Cd$_2$Zn$_5$S$_6$Te (R3m), neutral S vacancy (V$_{\mathrm{S}}$) (site 5 of 6), pure-element reservoirs, 42-atom supercell; MS-PBEl (remark: doubtful: it includes the strain energy of another functional's geometry); formation energy: 3.1 eV
Ba2Ag5BiS6 (C2/m), P substituting for S (next to 1 Ag, 3 Ba and 2 Bi), 1 in 18; PBEsol; substitution energy: 2.0 eV
Mg$_3$IrGa$_3$Ge$_2$ (P31m); vdW-DF-cx; density of states within about 0.4 eV of the Fermi level: 0.333 states/eV per atom
NiBiF$_5$ (C2/c), S atom occupying a F lattice site (S$_{\mathrm{F}}$) (site 1 of 3), site fraction 1/20; DD-r2SCANH (remark: not the ground state); computed gap between filled and empty levels: 3.697 eV; net spin moment of the cell: 9 μB; largest spin moment on one atom: 1.836 μB